DFT results

Crystal, Functional, Free energy of segregation to grain boundaries [eV], Segregation energy at the deepest site [eV], Volume added per dissolved atom [Å³]
Zr in Cu at 900 K, r²SCAN, -0.986, -1.22, 11.8
Cl impurity in Cu at T = 500 K, r²SCAN, -1.10, -1.34, 8.57
Cd in Cu at 750 K, r²SCAN, -0.484, -0.812, 8.48
H impurity in Cu at T = 450 K, r²SCAN, -0.220, -0.298, 2.89